Simulation summary

HfW2Sn (space group P21/m, #11) was studied in rVV10, where its DOS near E_F (about ±0.4 eV) equals 0.538 states/eV per atom.
Within optB88-vdW, Cd3S2O (space group Cc, #9) (remark: doubtful: it includes the strain energy of another functional's geometry) is found to have a ΔH_f of -0.99 eV per atom.
Within DFT-r2SCAN, a substitutional Fe impurity at the Cr site (Fe(Cr)) in Ba3Cr2O8 (barium chromate(V)) (space group R-3m, #166) (1/4 substitution) (remark: doubtful: it includes the strain energy of another functional's geometry) is found to have a substitution energy E_sub of 2.89 eV.
SrPt4Ga2 (001) (space group P42/mnm, #136) (6.0 Å thick layer) was studied in MACE-MPA-0 (machine-learned potential), where its surface energy σ equals 1.31 J/m².
Within SevenNet-l3i5 (machine-learned potential), MoCoGe (space group Pnma) is found to have a ΔH_f of -0.25 eV per atom.
Within optB88-vdW, the (110) surface of ZrAuZn2 (space group Fm-3m) (9.0 Å film) is found to have a calculated energy band gap of 0.00 eV.
Within r2SCAN+SOC, the (001) surface of SrCu2In5 (space group C2/m) (8.1 Å film) is found to have a work function φ of 4.18 eV.
Within r2SCAN+D3(BJ), ZrSnPtSe3Te3 (space group Cm, #8) is found to have a DOS near E_F (about ±0.4 eV) of 0.187 states/eV per atom and an energy of mixing ΔE_mix (reference states: ZrPt2Se3Te3 and ZrSn2Se3Te3, both in space group P3m1) of -2.285 meV/atom.
Within DFT-HSE06, Pb3S2I2 (space group C2/m, #12) is found to have a shortest interatomic distance d_min of 2.723 Å.
Co3CdN (space group Pm-3m, #221) was studied in PBEsol+DMFT, where its maximum long-time d-shell magnetic moment in the paramagnetic phase equals 0.784 Bohr magnetons and its maximum equal-time d-shell moment equals 1.545 Bohr magnetons.
A (11-20) film of ScAuIn (roughly 9 Å in thickness, outermost In sites occupied by Mg) was studied in DFT-r2SCAN, where its calculated energy band gap equals 0.00 eV.
Within DFT-HSE06, the neutral Se vacancy (V(Se)) in PbSe2 (lead diselenide) (space group Pnnm, #58) (24-atom supercell) is found to have a calculated largest eigenvalue gap in the neighborhood of the Fermi level of 1.109 eV and a calculated energy separation between the highest filled and lowest empty states of 1.109 eV.
Within DFT-r2SCAN, a (010) film of Sr2Ag2Ge (about 12 Å thick (on the ordered crystal's own axes)) is found to have a DOS near E_F (about ±0.2 eV) of 0.417 states/eV per atom.
Within DFT-r2SCAN, Ni5In3Sn2 (110) (space group Cmcm, #63) (7.9 Å thick layer) is found to have a DOS near E_F (about ±0.2 eV) of 0.559 states/eV per atom.
A sheet of GeI2 (germanium diiodide) (space group P-3m1, #164) (number of layers: 2) was studied in DFT-HSE06, where its ionization energy equals 6.28 eV.
Within HSEsol, Y3NiGa3Si2 (10-10) (space group P-62m, #189) (5.9 Å thick layer) (remark: doubtful: it includes the strain energy of another functional's geometry) is found to have a surface energy σ of 1.31 J/m².
Ca3Al2Ge4 (010) (space group C2/m, #12) (6.1 Å thick layer) was studied in DFT-r2SCAN, where its surface energy σ equals 0.99 J/m².
Within DFT-PBEsol, a substitutional Nb impurity at the Hf site (Nb(Hf)) in ScHfRuCo (space group P4mm, #99) (1/8 substitution) is found to have a DOS near E_F (about ±0.4 eV) of 0.495 states/eV per atom, a net μ_spin per cell of 0.000 Bohr magnetons and a maximum local spin moment of 0.000 Bohr magnetons.
Within DFT-PBEsol, the neutral Pd vacancy (V(Pd)) (site 3 of 4) in Pt2Pd8Bi (space group P-1, #2) (33-atom supercell) is found to have a DOS near E_F (about ±0.4 eV) of 1.191 states/eV per atom.
Within r2SCAN+D3(BJ)-ATM, a substitutional Si impurity at the B site (Si(B)) (site 1 of 2) in BS2 (boron disulfide) (space group P21/c, #14) (1/16 substitution) is found to have a net μ_spin per cell of 1 Bohr magnetons and a maximum local spin moment of 0.135 Bohr magnetons.
TiCo5Al4 (space group P4/mmm, #123) was studied in DFT-r2SCAN (remark: doubtful; without LO-TO splitting), where its top zone-centre optical mode equals 411 1/cm.
Within r2SCAN-L, Fr2PdSb (space group Amm2) is found to have a DOS near E_F (about ±0.4 eV) of 0.659 states/eV per atom.
Sr3Au2Sn (110) (space group P4/mmm, #123) (10.7 Å thick layer) was studied in PET-OMat-S (machine-learned potential), where its surface energy σ equals 0.38 J/m².
Within BEEF-vdW, Si substituting for Pd in B2 MnPd (space group Pm-3m) (1 in 16) (remark: doubtful: it includes the strain energy of another functional's geometry) is found to have a substitution energy E_sub of 0.77 eV.
A (0001) film of CrCo3 (about 8 Å thick, with Ir for the outermost Co) was studied in DFT-PBEsol, where its calculated energy band gap equals 0.00 eV.
The (100) surface of layered perovskite Sr2RuO4 (space group I4/mmm) (7.7 Å film) was studied in DFT-PBEsol, where its DOS near E_F (about ±0.2 eV) equals 0.612 states/eV per atom.
Within DFT-PBEsol, Nb4SnC2S (11-20) (space group P-6m2, #187) (6.5 Å thick layer) is found to have a work function φ of 3.91 eV.
A neutral Se-on-Te antisite (site 5 of 5) in a sheet of In2Ga4Te5Se (36-atom cell) was studied in DFT-PBEsol (remark: doubtful), where its conduction band minimum below the vacuum level equals 3.63 eV.
Within MS2, Hg substituting for In in Nb3In (space group Pm-3n) (1 in 8) (remark: doubtful: it includes the strain energy of another functional's geometry) is found to have a substitution energy E_sub of 0.32 eV.
Within DFT-PBEsol, the (001) surface of Rh2Zn (space group I4/mmm) (5.5 Å film) is found to have a work function φ of 5.20 eV.
Within DFT-HSE06, Mg5Ga4Al4 (space group I4/m, #87) is found to have a calculated energy band gap of 0.00 eV.
The neutral Sb vacancy (V(Sb)) (site 2 of 2) in InAl4As3Sb2 (space group Cm, #8) (30-atom cell, μ_i = μ_i(pure element)) was studied in DFT-HSE06 (remark: doubtful: it includes the strain energy of another functional's geometry), where its E_f equals 3.51 eV.